{"formula": "RuTiZrPb3O9", "sg": "Amm2, orthorhombic", "xc": "TASK", "theoretical Eg [eV]": 0.0}
{"formula": "Ag2W2NbV3", "sg": "Pmm2, orthorhombic", "case": "at 3 GPa", "xc": "HSE12", "theoretical Eg [eV]": 0.0}
{"formula": "PbBi2HfO6", "sg": "R3", "xc": "DFT-HSE06", "theoretical Eg [eV]": 3.3}
{"formula": "Ba2KO6I", "sg": "R-3, rhombohedral", "xc": "DFT-HSE06", "theoretical Eg [eV]": 4.9}
{"formula": "Al3Sr3Si2SbO14", "sg": "P321, trigonal", "xc": "DFT-HSE06", "theoretical Eg [eV]": 6.0}
{"formula": "Bi3SbSe2Te4", "sg": "Pm, monoclinic", "case": "under biaxial strain of +2% in the (010) plane, other dimensions fixed", "xc": "r²SCAN50", "theoretical Eg [eV]": 2.4}
{"formula": "Rh2O3(II)-type Fe2O3", "case": "uniaxially strained by +1% along [100]", "xc": "DFT-HSE06", "theoretical Eg [eV]": 2.2, "observed": "unstrained Fe2O3 (α, R-3c): band gap 2.2 eV (pure)"}
{"formula": "B7N5P2", "sg": "R3m", "case": "-0.75% biaxial strain in the (11-20) plane", "xc": "DFT-r2SCAN", "theoretical Eg [eV]": 0.0}
{"formula": "CrFBr2", "sg": "Immm, orthorhombic", "xc": "HSE12", "theoretical Eg [eV]": 2.9}
{"formula": "Fe3Pt2PdNi6", "sg": "Pmm2", "case": "at 5 GPa", "xc": "r²SCAN-L", "theoretical Eg [eV]": 0.0}
{"formula": "AlGeTaO6", "sg": "P42nm", "xc": "DFT-HSE06", "theoretical Eg [eV]": 3.8}
{"formula": "Ga4Pd2Sc3", "sg": "P-6, hexagonal", "xc": "rev-vdW-DF2", "theoretical Eg [eV]": 0.0}
{"formula": "AlTlCu2Se4", "sg": "I-42m, tetragonal", "xc": "DFT (LDA)", "theoretical Eg [eV]": 0.0}
{"formula": "AgGe2Te3", "sg": "C2/m, monoclinic", "case": "Immm site ordering", "xc": "DFT-HSE06", "theoretical Eg [eV]": 0.0}
{"formula": "CuAu-ordered CuInS2", "sg": "P-4m2", "xc": "r²SCAN0", "theoretical Eg [eV]": 2.1, "observed": "CuInS2 (I-42d): band gap 1.53 eV (bulk)"}
{"formula": "GaCoLuO4", "sg": "Cm, monoclinic", "case": "at 6 GPa", "xc": "DFT-HSE06", "theoretical Eg [eV]": 3.1}